1T'-MoTe2(001)/CaCrO4(100) stack | r²SCAN+rVV10 (remark: this method failed a lab check: work of separation) | work of separation per unit area 0.350 J/m²
vertical WS2/ZrNCl heterostructure of monolayers | r²SCAN+rVV10 with HSE06 band edges | E_c(top layer) - E_c(bottom layer) 0.730 eV
NiSi2(110)/cubic GaN(110) stack | r²SCAN+rVV10 | closest atomic contact across the interface 1.80 Å | interfacial dipole 0.565 eV
P63/mmc LiO(11-20) on Fm-3m CaF2(110) | r²SCAN+rVV10 with HSE06 band edges | E_v(film) - E_v(substrate) 2.86 eV | E_c(film) - E_c(substrate) -2.28 eV